{"compound": "HfVSi2O7", "space_group": "C2", "method": "r2SCAN + SOC", "magnetocrystalline anisotropy energy per unit volume [MJ/m³]": 0.012, "magnetocrystalline anisotropy (MCA) [meV per magnetic atom]": 0.0099}
{"compound": "tetragonal Sr₄Ti₃IrO₁₂", "space_group": "P4/m", "method": "r2SCAN", "abs(m_spin) on Ir (SOC) [μB]": 0.07}